DFT results

Calculations on a Sn_{Bi} center in In4BiTe2 (I41/amd) (1 in every 4 substituted) with DFT-HSE06 yield a calculated energy of the lowest unoccupied state relative to the highest occupied state of 0.000 eV.
With GAM, we obtain for a neutral V_{In} center (site 6 of 7) in ordered In0.875Ga0.125Te0.25Se0.75 (P3m1) (48 atoms/cell) a calculated energy of the lowest unoccupied state relative to the highest occupied state of 0.000 eV.
With DFT (LDA), we obtain for graphite (carbon) (P63/mmc) a calculated energy of the lowest unoccupied state relative to the highest occupied state of 0.000 eV.
With DFT-HSE06, we obtain for a P_{S} center (4-fold site) in NaAsS2 (Cc) (1 in every 16 substituted) a calculated energy of the lowest unoccupied state relative to the highest occupied state of 0.904 eV, a M_tot per cell of 1 μB and a maximum local spin moment of 0.287 μB.
With DFT-r2SCAN, we obtain for a neutral Sb_{i} center in In7AsSb6 (I-4m2) (28 atoms/cell) a calculated energy of the lowest unoccupied state relative to the highest occupied state of 0.000 eV.
With DFT-HSE06, we obtain for Ti substituting for In in a sheet of InCl3 (1 in 8) a calculated energy of the lowest unoccupied state relative to the highest occupied state of 2.810 eV, a M_tot per cell of 1 μB and a maximum local spin moment of 0.887 μB.
Calculations on Sb substituting for N (site 3 of 3) in In3Ga2N5 (Imm2) (1 in 15) with DSH (remark: doubtful: the run may have ended in a false, metastable or unconverged electronic or spin state) yield a calculated energy of the lowest unoccupied state relative to the highest occupied state of 0.000 eV.
With CAM-B3LYP, we obtain for V substituting for W in K3HWOS4 (Pmn21) (1 in 4) a calculated energy of the lowest unoccupied state relative to the highest occupied state of 3.816 eV, a M_tot per cell of 1 μB and a maximum local spin moment of 0.315 μB.
With DFT-PBEsol, we obtain for Te substituting for Cr in C40 CrSi2 (P6222) (8.33% Te) a calculated energy of the lowest unoccupied state relative to the highest occupied state of 0.030 eV.
With GFN1-xTB (tight binding), we obtain for a C_{Si} center in BC8 elemental silicon (1 in every 64 substituted) a calculated energy of the lowest unoccupied state relative to the highest occupied state of 0.000 eV.
Calculations on a neutral V_{Al} center in zinc aluminum selenide (P-42m) (56 atoms/cell) with DFT-HSE06 yield a calculated energy of the lowest unoccupied state relative to the highest occupied state of 1.448 eV, a M_tot per cell of 1 μB and a maximum local spin moment of 0.294 μB.
Calculations on a Ga_{Hg} center (site 2 of 2) in ordered Cd0.25Hg0.75Te (P-4m2) (1 in every 12 substituted) with DFT-r2SCAN yield a calculated energy of the lowest unoccupied state relative to the highest occupied state of 0.000 eV.